Simulation summary

At the r²SCAN level, roquesite (copper indium sulfide) shows a donor level depth EC − ED (hydrogenic model) of 7.7 meV, a hydrogenic donor radius of 77.1 angstrom and a static dielectric constant for point-charge screening of 12.1.